Calculated properties

PET-OMAD-S (machine-learned potential) run on Pb4GeS5 (I4), -1.6% biaxial strain in the (001) plane finished: energy relative to the unstrained cell = 5.959 meV/atom, mean in-plane stress, positive in tension = -2.505 GPa
r²SCAN run on Bi2 O6 Te1 (Cmce), -2% biaxial strain in the (100) plane (remark: doubtful) finished: energy relative to the unstrained cell = 8.869 meV/atom
PET-OMAD-S (machine-learned potential) run on Ag6 Al6 Mo1 Ti2 W1 (Fmmm), -1.2% uniaxial strain along [010] finished: energy relative to the unstrained cell = 0.770 meV/atom, uniaxial stress, positive in tension = -1.192 GPa
MACE-MPA-0 (machine-learned potential) run on Al7 Co5 (Amm2), +1.5% shear strain between [100] and [010] finished: energy relative to the unstrained cell = 0.856 meV/atom, shear stress = 1.427 GPa